Simulation summary

Co4YSrC4 (space group F222, no. 22), -2% biaxial strain in the (001) plane by PET-OMat-S (machine-learned potential) => strain energy Es 6.871 meV atom⁻¹, avg. in-plane stress (+ = tension) -4.658 GPa
Si2GeO6 (space group C222, no. 21), -1% biaxial strain in the (001) plane by rigid-ion Morse (force field) => strain energy Es 1.226 meV atom⁻¹, avg. in-plane stress (+ = tension) -1.323 GPa
CrN (space group I4/mmm), +1% biaxial strain in the (001) plane by SevenNet-l3i5 (machine-learned potential) => strain energy Es 0.506 meV atom⁻¹, avg. in-plane stress (+ = tension) 0.955 GPa
tetragonal TiBaO3 (space group P4mm, no. 99), -0.75% biaxial strain in the (100) plane by DFT (PBEsol) => strain energy Es 1.134 meV atom⁻¹, avg. in-plane stress (+ = tension) -1.947 GPa
Sb2Se3, sheet, +2% uniaxial strain along a shortest lattice vector by DFT (PBEsol) => strain energy Es 2.188 meV atom⁻¹, uniaxial membrane stress (negative in compression) 0.918 N/m
Pb2GeSe3 (space group P-3m1), +1% biaxial strain in the (10-10) plane, other dimensions held by MACE-MPA-0 (machine-learned potential) => strain energy Es 1.913 meV atom⁻¹, avg. in-plane stress (+ = tension) 1.090 GPa
NaNO2 (space group Imm2, no. 44), -1.6% uniaxial strain along [001] by BLYP+D3(BJ) => strain energy Es 0.864 meV atom⁻¹, stress along the uniaxial loading direction (positive for tension) -1.414 GPa
In3PAsSb (space group Cm, no. 8), -1.2% biaxial strain in the (100) plane by SevenNet-l3i5 (machine-learned potential) => strain energy Es 2.250 meV atom⁻¹, avg. in-plane stress (+ = tension) -0.985 GPa
2H-AlP, -3.6% biaxial strain in the (11-20) plane by DFT (r2SCAN) => strain energy Es 30.57 meV atom⁻¹, avg. in-plane stress (+ = tension) -6.569 GPa
C (space group Fd-3m), -0.75% biaxial strain in the (111) plane by non-SCC DFTB (tight binding) => strain energy Es 2.787 meV atom⁻¹, avg. in-plane stress (+ = tension) -10.68 GPa
Al3GaS6 (space group R3), +2.25% uniaxial strain along [0001] by MACE-MPA-0 (machine-learned potential) => strain energy Es 3.902 meV atom⁻¹, stress along the uniaxial loading direction (positive for tension) 3.127 GPa
In2Ga3PSb4 (space group R3m), -3% biaxial strain in the (10-10) plane, other dimensions held by WC => strain energy Es 21.43 meV atom⁻¹, avg. in-plane stress (+ = tension) -4.136 GPa
Pt3NiAl4 (space group R3), -1.2% biaxial strain in the (0001) plane by MACE-MPA-0 (machine-learned potential) => strain energy Es 4.064 meV atom⁻¹, avg. in-plane stress (+ = tension) -3.886 GPa
ordered Si0.5Ge0.5 (space group P-6m2, no. 187), +1.6% biaxial strain in the (10-10) plane by GFN1-xTB (tight binding) => strain energy Es 5.458 meV atom⁻¹, avg. in-plane stress (+ = tension) 2.308 GPa
Al3Ni (space group R-3m, no. 166), -1.5% biaxial strain in the (0001) plane by CHGNet 0.3.0 (machine-learned potential) => strain energy Es 2.374 meV atom⁻¹, avg. in-plane stress (+ = tension) -1.894 GPa
Sc3InAlN5 (space group I4mm), +3% biaxial strain in the (110) plane, other dimensions held by PET-MAD-S 1.6+D3(BJ) (machine-learned potential) => strain energy Es 26.56 meV atom⁻¹, avg. in-plane stress (+ = tension) 11.80 GPa
VTiO4, two-dimensional (2D) nanosheet, +1.5% uniaxial strain in its plane, at right angles to a shortest lattice vector, other dimensions held by CHGNet 0.3.0 (machine-learned potential) => strain energy Es 1.840 meV atom⁻¹, uniaxial membrane stress (negative in compression) 1.438 N/m
W7Ru (space group Im-3m, no. 229), +1.6% uniaxial strain along [111], other dimensions held by GFN1-xTB (tight binding) => strain energy Es 5.967 meV atom⁻¹, stress along the uniaxial loading direction (positive for tension) 6.664 GPa
Ga2InN3 (space group Cm, no. 8), -1% biaxial strain in the (001) plane by PET-OMAD-S (machine-learned potential) => strain energy Es 2.117 meV atom⁻¹, avg. in-plane stress (+ = tension) -2.720 GPa
Ti2SrPbO6 (space group Fm-3m, no. 225), +1% uniaxial strain along [001] by DFT (r2SCAN) => strain energy Es 0.892 meV atom⁻¹, stress along the uniaxial loading direction (positive for tension) 2.577 GPa
SnGe3Se2Te2 (space group Pm, no. 6), -3% biaxial strain in the (001) plane by DFT-LDA => strain energy Es 18.26 meV atom⁻¹, avg. in-plane stress (+ = tension) -4.029 GPa
ordered WS1.5Te0.5 (space group Imm2, no. 44), +0.8% biaxial strain in the (010) plane by MACE-MPA-0+D3(BJ) (machine-learned potential) => strain energy Es 1.709 meV atom⁻¹, avg. in-plane stress (+ = tension) 1.732 GPa
NbP (space group I4_1md, no. 109), +0.5% biaxial strain in the (001) plane by MACE-MPA-0 (machine-learned potential) => strain energy Es 0.953 meV atom⁻¹, avg. in-plane stress (+ = tension) 1.948 GPa
h-BN (space group P6_3/mmc, no. 194), +1.6% uniaxial strain along [1-100] by GFN1-xTB (tight binding) => strain energy Es 5.561 meV atom⁻¹, stress along the uniaxial loading direction (positive for tension) 12.06 GPa
Sn2TiS2Se4 (space group P3m1, no. 156), -1% uniaxial strain along [11-20] by CHGNet 0.3.0+D3(BJ) (machine-learned potential) => strain energy Es 0.288 meV atom⁻¹, stress along the uniaxial loading direction (positive for tension) -0.386 GPa
SnHfS4, two-dimensional (2D) nanosheet, +1.5% uniaxial strain along a shortest lattice vector by DFT-LDA => strain energy Es 1.849 meV atom⁻¹, uniaxial membrane stress (negative in compression) 1.115 N/m
NbTiSr2O6 (space group P4/mmm, no. 123), -1.5% biaxial strain in the (001) plane by PET-OMat-S (machine-learned potential) => strain energy Es 6.834 meV atom⁻¹, avg. in-plane stress (+ = tension) -5.824 GPa
Ni3Pb2S2 (space group R-3m), -1.5% biaxial strain in the (0001) plane by DFT (r2SCAN) => strain energy Es 3.109 meV atom⁻¹, avg. in-plane stress (+ = tension) -1.736 GPa
ordered Mg0.75Zn0.25O (space group C2/m, no. 12), -1.2% biaxial strain in the (001) plane by rigid-ion Morse (force field) => strain energy Es 3.021 meV atom⁻¹, avg. in-plane stress (+ = tension) -4.386 GPa
W2VTiN2 (space group C222_1, no. 20), -1% biaxial strain in the (001) plane by PET-OMat-S (machine-learned potential) => strain energy Es 2.673 meV atom⁻¹, avg. in-plane stress (+ = tension) -3.707 GPa
ZrCo2Si2 (space group I4/mmm, no. 139), +3% biaxial strain in the (001) plane by PET-OMAD-S (machine-learned potential) => strain energy Es 22.98 meV atom⁻¹, avg. in-plane stress (+ = tension) 8.910 GPa
TaGeSi (space group P3_212, no. 153), +2% biaxial strain in the (11-20) plane, other dimensions held by MACE-MPA-0 (machine-learned potential) => strain energy Es 18.51 meV atom⁻¹, avg. in-plane stress (+ = tension) 9.139 GPa